Simulation summary

rhombohedral LaNiAl₄Ge₂ (#166)
functional: phonons alone in r2SCAN, at 300 K
electron λ_mfp (300 K, r2SCAN): 18.2 nm